Within rev-vdW-DF2 with HSE06 band edges, an interstitial W atom in ordered AlSb0.5As0.5 (P-4m2, No. 115) (ordered alloy, chemical potentials referenced to the elemental phases) (remark: a lower state may be missing; not checked against measurements) is found to have a formation energy with Fermi level in mid gap of 3.67 eV and a most stable charge with Fermi level in mid gap of 1 e.
Within HSE06 hybrid DFT, Ga on Zr's site in PbZrO3 (Pbam) (with the pure elements as reservoirs) (remark: a hybrid suits this metal reservoir poorly; not checked against measurements) is found to have a formation energy with Fermi level in mid gap of 5.53 eV, a most stable charge with Fermi level in mid gap of -1 e and a formation energy with Fermi level at valence band top (charge -1) of 7.49 eV.
Within rev-vdW-DF2 with HSE06 band edges, a Pt atom occupying a Bi lattice site in BiSbTe3 (P2/m, No. 10) (ordered alloy, chemical potentials referenced to the elemental phases) (remark: an unsure finite-size correction; not checked against measurements) is found to have a formation energy with Fermi level in mid gap of 0.71 eV and a most stable charge with Fermi level in mid gap of 1 e.
A Pt atom occupying an Al lattice site in ordered In0.125Al0.875N (Cm, No. 8) (atomically ordered alloy, substitution at the 2a Wyckoff site, 4 neighbouring N atoms, average site–N distance 1.91 Å, atoms exchanged with the pure elements) was studied in HSE06 hybrid DFT (remark: a hybrid suits this metal reservoir poorly; not checked against measurements), where its formation energy with Fermi level in mid gap equals 7.31 eV, its most stable charge with Fermi level in mid gap equals 0.00 e, its formation energy with Fermi level at valence band top (charge +2) equals 5.60 eV, its formation energy with Fermi level at valence band top (charge +1) equals 5.99 eV, its formation energy with Fermi level at valence band top (charge 0) equals 7.31 eV and its formation energy with Fermi level at valence band top (charge -1) equals 9.74 eV.
Within rev-vdW-DF2 with HSE06 band edges, interstitial Zn in GaAl3P4 (P-43m) (an ordered alloy, with the pure elements as reservoirs) (remark: a lower state may be missing; not checked against measurements) is found to have a formation energy with Fermi level in mid gap of 2.16 eV and a most stable charge with Fermi level in mid gap of 2 e.
Within rev-vdW-DF2 with HSE06 band edges, an interstitial Ar atom in luzonite-type Ga0.75Al0.25As (ordered alloy, chemical potentials referenced to the elemental phases) (remark: a lower state may be missing; not checked against measurements) is found to have a formation energy with Fermi level in mid gap of 4.35 eV and a most stable charge with Fermi level in mid gap of 0.00 e.
A Te atom occupying an As lattice site in ordered In0.75Al0.25As (P-43m, No. 215) (ordered alloy, chemical potentials referenced to the elemental phases) was studied in HSE06 hybrid DFT (remark: not checked against measurements), where its formation energy with Fermi level in mid gap equals -0.18 eV, its most stable charge with Fermi level in mid gap equals 1 e and its formation energy with Fermi level at valence band top (charge +1) equals -0.70 eV.
A Rh atom occupying a Ge lattice site in ordered GeSe0.75S0.25 (P-1, No. 2) (ordered alloy, Wyckoff site 2i with 1 S and 2 Se neighbors at an average distance of 2.53 Å, chemical potentials of the pure elements) was studied in HSE06 hybrid DFT (remark: a lower state may be missing; a hybrid suits this metal reservoir poorly; not checked against measurements), where its formation energy with Fermi level in mid gap equals -0.03 eV, its most stable charge with Fermi level in mid gap equals 0.00 e, its formation energy with Fermi level at valence band top (charge 0) equals -0.03 eV and its formation energy with Fermi level at valence band top (charge -1) equals 0.83 eV.
An interstitial H atom in cubic dysprosium oxide (μi = μi(pure element) for every species) was studied in r2SCAN with HSE06 band edges (remark: a lower state may be missing; the guest's 4f shell is frozen; not checked against measurements), where its formation energy with Fermi level in mid gap equals 0.02 eV.
Within r2SCAN+rVV10 with HSE06 band edges, interstitial Ru in stibnite Sb2S3 (Pnma) (with the pure elements as reservoirs) (remark: a lower state may be missing; not checked against measurements) is found to have a formation energy with Fermi level in mid gap of 0.73 eV and a most stable charge with Fermi level in mid gap of 2 e.
A vanadium atom occupying a Cd lattice site in wurtzite cadmium sulfide (μi = μi(pure element) for every species) was studied in HSE06 hybrid DFT (remark: a hybrid suits this metal reservoir poorly; not checked against measurements), where its formation energy with Fermi level in mid gap equals -1.32 eV, its most stable charge with Fermi level in mid gap equals 1 e, its formation energy with Fermi level at valence band top (charge +1) equals -2.43 eV and its formation energy with Fermi level at valence band top (charge 0) equals -0.64 eV.
Within HSE06 hybrid DFT, a K atom occupying a Si lattice site in hafnium silicate (HfSiO4) (I41/amd, No. 141) (μi = μi(pure element) for every species) (remark: not checked against measurements) is found to have a formation energy with Fermi level in mid gap of 11.12 eV, a most stable charge with Fermi level in mid gap of -3 e, a formation energy with Fermi level at valence band top (charge +3) of 8.29 eV, a formation energy with Fermi level at valence band top (charge +2) of 9.18 eV, a formation energy with Fermi level at valence band top (charge +1) of 10.52 eV and a formation energy with Fermi level at valence band top (charge 0) of 12.93 eV.
Within r2SCAN with HSE06 band edges, F on S's site in Zn4SeS3 (P-43m) (an ordered alloy, with the pure elements as reservoirs) (remark: not checked against measurements) is found to have a formation energy with Fermi level in mid gap of -1.01 eV and a most stable charge with Fermi level in mid gap of 1 e.
Within rev-vdW-DF2 with HSE06 band edges, a Re atom occupying an Al lattice site in ordered In0.25Al0.75As (P-43m, No. 215) (ordered alloy, chemical potentials referenced to the elemental phases) (remark: not checked against measurements) is found to have a formation energy with Fermi level in mid gap of 4.02 eV and a most stable charge with Fermi level in mid gap of 0.00 e.
Within rev-vdW-DF2 with HSE06 band edges, a Pt atom occupying an As lattice site in α-arsenic triselenide (Wyckoff 4e, CN = 3 (Se), ⟨d⟩ = 2.42 Å, μ = μ(pure element) for each species) (remark: not checked against measurements) is found to have a formation energy with Fermi level in mid gap of 1.01 eV and a most stable charge with Fermi level in mid gap of 0.00 e.
Within r2SCAN with HSE06 band edges, a B atom occupying an O lattice site in ordered Mg0.5Zn0.5O (Pmc21, No. 26) (ordered alloy, Wyckoff position 2a, neighbors: 2 Mg + 2 Zn, mean distance 1.98 Å, elemental reservoirs) (remark: an unsure finite-size correction; not checked against measurements) is found to have a formation energy with Fermi level in mid gap of 4.75 eV and a most stable charge with Fermi level in mid gap of 3 e.
Mn on Al's site in CuAu-ordered GaAlAs2 (P-4m2) (an ordered alloy, with the pure elements as reservoirs) was studied in r2SCAN with HSE06 band edges (remark: not checked against measurements), where its formation energy with Fermi level in mid gap equals 0.84 eV and its most stable charge with Fermi level in mid gap equals -1 e.
Within rev-vdW-DF2 with HSE06 band edges, interstitial P in Si2CN4 (Aea2) (with the pure elements as reservoirs) (remark: a lower state may be missing; not checked against measurements) is found to have a formation energy with Fermi level in mid gap of 2.87 eV and a most stable charge with Fermi level in mid gap of -1 e.
Within r2SCAN with HSE06 band edges, a F atom occupying a Se lattice site in ordered Mg0.25Zn0.75Se (P-43m, No. 215) (ordered alloy, chemical potentials referenced to the elemental phases) (remark: not checked against measurements) is found to have a formation energy with Fermi level in mid gap of -1.83 eV and a most stable charge with Fermi level in mid gap of 1 e.
Within rev-vdW-DF2 with HSE06 band edges, a Gd atom occupying a Ge lattice site in ordered GeSe0.25S0.75 (P-1, No. 2) (ordered alloy, Wyckoff site 2i with 3 S neighbors at an average distance of 2.44 Å, chemical potentials of the pure elements) (remark: not converged with the cell's size; the guest's 4f shell is frozen; not checked against measurements) is found to have a formation energy with Fermi level in mid gap of -3.31 eV and a most stable charge with Fermi level in mid gap of 1 e.
Within rev-vdW-DF2 with HSE06 band edges, a Hf atom occupying an Al lattice site in ordered In0.5Al0.5P (P-4m2, No. 115) (μi = μi(pure element) for every species) (remark: not checked against measurements) is found to have a formation energy with Fermi level in mid gap of 0.78 eV and a most stable charge with Fermi level in mid gap of 1 e.
A Be atom occupying a Zn lattice site in zinc selenide (ZnSe) (μi = μi(pure element) for every species) was studied in r2SCAN with HSE06 band edges (remark: not checked against measurements), where its formation energy with Fermi level in mid gap equals 0.00 eV and its most stable charge with Fermi level in mid gap equals 0.00 e.
An Ir atom occupying a Mo lattice site in 3R-molybdenum disulfide (R3m, No. 160) (under the most favourable growth conditions for the dopant, Δμ_Ir = -0.39 eV and Δμ_Mo = -1.77 eV relative to the elemental phases) was studied in r2SCAN+rVV10 with HSE06 band edges (remark: not checked against measurements), where its formation energy with Fermi level in mid gap equals 2.99 eV.
Interstitial Au in HfZrO4 (P-1) (an ordered alloy, with the pure elements as reservoirs) was studied in r2SCAN with HSE06 band edges (remark: a lower state may be missing; not checked against measurements), where its formation energy with Fermi level in mid gap equals 5.44 eV and its most stable charge with Fermi level in mid gap equals 1 e.
Ge on Sb's site in Al8SbAs7 (F-43m) (an ordered alloy, with the pure elements as reservoirs) was studied in HSE06 hybrid DFT (remark: not checked against measurements), where its formation energy with Fermi level in mid gap equals 0.84 eV, its most stable charge with Fermi level in mid gap equals -1 e, its formation energy with Fermi level at valence band top (charge 0) equals 1.33 eV and its formation energy with Fermi level at valence band top (charge -1) equals 1.67 eV.
A Li atom occupying a Ba lattice site in rhombohedral barium titanate (R3m, No. 160) (μi = μi(pure element) for every species) was studied in rev-vdW-DF2 with HSE06 band edges (remark: not checked against measurements), where its formation energy with Fermi level in mid gap equals 3.95 eV and its most stable charge with Fermi level in mid gap equals -1 e.
Within rev-vdW-DF2 with HSE06 band edges, Sn on Mo's site in 2H-MoTe2 (P63/mmc) (with the pure elements as reservoirs) (remark: not checked against measurements) is found to have a formation energy with Fermi level in mid gap of 2.78 eV and a most stable charge with Fermi level in mid gap of -1 e.
Within HSE06 hybrid DFT, interstitial Co in tetragonal PbTiO3 (P4mm) (with the pure elements as reservoirs) (remark: a lower state may be missing; a hybrid suits this metal reservoir poorly; not checked against measurements) is found to have a formation energy with Fermi level in mid gap of 0.42 eV and a formation energy with Fermi level at valence band top (charge 0) of 2.34 eV.
Within HSE06 hybrid DFT, a Cu atom occupying an Al lattice site in ordered In0.25Al0.75P (P-43m, No. 215) (ordered alloy, chemical potentials referenced to the elemental phases) (remark: not checked against measurements) is found to have a formation energy with Fermi level in mid gap of 2.64 eV, a most stable charge with Fermi level in mid gap of -1 e, a formation energy with Fermi level at valence band top (charge 0) of 3.25 eV, a formation energy with Fermi level at valence band top (charge -1) of 3.84 eV and a formation energy with Fermi level at valence band top (charge -2) of 5.12 eV.
Na on Sn's site in Zn2SnO4 (P4122) (with the pure elements as reservoirs) was studied in r2SCAN with HSE06 band edges (remark: not checked against measurements), where its formation energy with Fermi level in mid gap equals 5.89 eV and its most stable charge with Fermi level in mid gap equals -1 e.
Within rev-vdW-DF2 with HSE06 band edges, an Ir atom occupying a Ce lattice site in ceria (CeO2) (μi = μi(pure element) for every species) (remark: not checked against measurements) is found to have a formation energy with Fermi level in mid gap of 10.46 eV and a most stable charge with Fermi level in mid gap of 1 e.
Within rev-vdW-DF2 with HSE06 band edges, a Ti atom occupying an Al lattice site in ordered Ga0.875Al0.125As (F-43m, No. 216) (ordered alloy, chemical potentials referenced to the elemental phases) (remark: not checked against measurements) is found to have a formation energy with Fermi level in mid gap of 1.06 eV and a most stable charge with Fermi level in mid gap of 1 e.